DFT results

Q: What does DFT-r2SCAN give for Hf3Mn2Pt (space group P4/mmm)?
A: The electrons per atom (filled shells, Hf 5d) is 3.1, the band centre from the Fermi level (filled shells, Hf 5d) is -2.26 eV, the electrons per atom (filled shells, Mn 3d) is 6.0, the band centre from the Fermi level (filled shells, Mn 3d) is -1.09 eV, the electrons per atom (filled shells, Pt 5d) is 8.9 and the band centre from the Fermi level (filled shells, Pt 5d) is -4.24 eV.

Q: What does DFT-r2SCAN give for Mn5Si2 (space group P4_12_12)?
A: The electrons per atom (filled shells, Mn 3d) is 5.8, the band centre from the Fermi level (filled shells, Mn 3d) is -2.66 eV, the electrons per atom (filled shells, Si 3p) is 3.3 and the band centre from the Fermi level (filled shells, Si 3p) is -4.12 eV.

Task: estimate the DFT-r2SCAN result for MgCuAgAl (space group F-43m).
Answer: electrons per atom (filled shells, Cu 3d) 9.8, band centre from the Fermi level (filled shells, Cu 3d) -3.55 eV, electrons per atom (filled shells, Ag 4d) 9.8, band centre from the Fermi level (filled shells, Ag 4d) -6.14 eV, electrons per atom (filled shells, Al 3p) 3.2 and band centre from the Fermi level (filled shells, Al 3p) -3.39 eV

Q: What does DFT-r2SCAN give for Hf6IrSe2 (space group P-62m)?
A: The electrons per atom (filled shells, Hf 5d) is 3.2, the band centre from the Fermi level (filled shells, Hf 5d) is -2.45 eV, the electrons per atom (filled shells, Ir 5d) is 7.8, the band centre from the Fermi level (filled shells, Ir 5d) is -3.87 eV, the electrons per atom (filled shells, Se 4p) is 4.3 and the band centre from the Fermi level (filled shells, Se 4p) is -6.01 eV.

Q: What does DFT-r2SCAN give for YNi4Pt (space group Cmmm)?
A: The electrons per atom (filled shells, Y 4d) is 2.2, the band centre from the Fermi level (filled shells, Y 4d) is -3.00 eV, the electrons per atom (filled shells, Ni 3d) is 8.8, the band centre from the Fermi level (filled shells, Ni 3d) is -1.94 eV, the electrons per atom (filled shells, Pt 5d) is 9.0 and the band centre from the Fermi level (filled shells, Pt 5d) is -3.78 eV.

Q: What does r2SCAN+rVV10 give for Ca3Zn2Sb4 (space group C2/m)?
A: The electrons per atom (filled shells, Zn 3d) is 10, the band centre from the Fermi level (filled shells, Zn 3d) is -7.51 eV, the electrons per atom (filled shells, Sb 5s) is 1.8, the band centre from the Fermi level (filled shells, Sb 5s) is -9.21 eV, the electrons per atom (filled shells, Sb 5p) is 4.5 and the band centre from the Fermi level (filled shells, Sb 5p) is -2.32 eV.

Task: estimate the DFT-r2SCAN result for La4Pd12Sn (space group Im-3m).
Answer: electrons per atom (filled shells, La 5d) 2.0, band centre from the Fermi level (filled shells, La 5d) -3.21 eV, electrons per atom (filled shells, La 4f) 0.2, band centre from the Fermi level (filled shells, La 4f) -2.71 eV, electrons per atom (filled shells, Pd 4d) 9.3 and band centre from the Fermi level (filled shells, Pd 4d) -3.17 eV

Q: What does DFT-r2SCAN give for Fe4AuAl5 (space group P4/mmm)?
A: The electrons per atom (filled shells, Fe 3d) is 7.0, the band centre from the Fermi level (filled shells, Fe 3d) is -2.23 eV, the electrons per atom (filled shells, Au 5d) is 9.6, the band centre from the Fermi level (filled shells, Au 5d) is -6.09 eV, the electrons per atom (filled shells, Al 3p) is 2.4 and the band centre from the Fermi level (filled shells, Al 3p) is -4.34 eV.